At the strained cells' stresses (r²SCAN) level, RbCuPdTe5 (P21/m) (temperature: 300, bands: hse06, carriers: electrons, doping: 19) shows a P-wave modulus (AMSET input) of 34 GPa.
At the strained cells' stresses (r²SCAN+rVV10) level, ZrGeTe3Se (P21/m) (temperature: 300, carriers: holes, doping: 18) shows a P-wave modulus (AMSET input) of 47 GPa.
According to strained cells' stresses (r²SCAN+rVV10), Rb2PtSe2 (No. 71) (temperature: 300, bands: hse06, carriers: holes, doping: 19) has a P-wave modulus (AMSET input) of 58 GPa.
At the strained cells' stresses (r²SCAN+rVV10) level, ZrSe2S (No. 11) (temperature: 300, bands: hse06, carriers: electrons, doping: 19) shows a P-wave modulus (AMSET input) of 72 GPa.
According to strained cells' stresses (r²SCAN), Na2ZrS3 (No. 12) (temperature: 300, bands: hse06, carriers: holes, doping: 19) has a P-wave modulus (AMSET input) of 89 GPa.
At the strained cells' stresses (PBEsol) level, Tm2O2Se (thulium oxyselenide) (No. 164) (temperature: 300, carriers: holes, doping: 19) shows a P-wave modulus (AMSET input) of 226 GPa.
At the strained cells' stresses (r²SCAN+D4) level, YHI2 (No. 194) shows a P-wave modulus (AMSET input) of 42 GPa.
According to strained cells' stresses (r²SCAN), NaLiS (No. 129) (temperature: 300, bands: hse06, carriers: holes, doping: 19) has a P-wave modulus (AMSET input) of 73 GPa.
According to strained cells' stresses (r²SCAN), CuBSeS (I212121) (temperature: 300, bands: hse06, carriers: holes, doping: 19) has a P-wave modulus (AMSET input) of 188 GPa.
According to strained cells' stresses (r²SCAN+rVV10), BeNH (beryllium imide) (No. 129) (temperature: 300, carriers: electrons, doping: 19) has a P-wave modulus (AMSET input) of 120 GPa.
According to strained cells' stresses (r²SCAN), KBeB2N3 (Cmcm) (temperature: 300, bands: hse06, carriers: holes, doping: 19) has a P-wave modulus (AMSET input) of 162 GPa.
At the strained cells' stresses (r²SCAN) level, Ba2ZnS3 (No. 62) (temperature: 300, bands: hse06, carriers: holes, doping: 19) shows a P-wave modulus (AMSET input) of 83 GPa.
According to r2SCAN meta-GGA, K3Au3P2 (No. 166) (temperature: 300, carriers: electrons, doping: 19) has a P-wave modulus (AMSET input) of 38 GPa.
According to strained cells' stresses (r²SCAN+rVV10), Cs3Ag3Sb2 (No. 166) (temperature: 600, carriers: holes, doping: 19) has a P-wave modulus (AMSET input) of 30 GPa.
According to strained cells' stresses (r²SCAN+rVV10), Rb3Au3Sb2 (No. 166) (temperature: 600, carriers: holes, doping: 19) has a P-wave modulus (AMSET input) of 35 GPa.
At the strained cells' stresses (r²SCAN) level, MgHgO2 (R-3m) (temperature: 300, bands: hse06, carriers: holes, doping: 19) shows a P-wave modulus (AMSET input) of 147 GPa.